Computed values

| formula | system | functional | remark | transition-state energy (relative to the separated reactants) [eV] | activation barrier (from the adsorbed state) [eV] | shift of the transition-state energy by the inhibitor (inhibited less uninhibited surface, each at its best site) [eV] |
|---|---|---|---|---|---|---|
| amorphous SiO$_{2}$ surface bearing 4.1 OH groups per nm² | reaction Ru(tmm)(CO)3 → Ru(tmm)(CO)2* + CO (Ru(tmm)(CO)3 = tricarbonyl(trimethylenemethane)ruthenium) at a full inhibitor layer of butanoic acid (bound by nPrCOOH + OH* → C4H7O2* + H2O; 3.4 per nm²), less one molecule per cell,, in-plane cell area 1.45 nm² | ωB97M-V//r2SCAN+rVV10 | not checked against measurements; an unconfirmed saddle; one patch of a glass that a learned potential made; the slab has a lower form | 0.87 | 1.53 | 0.03 |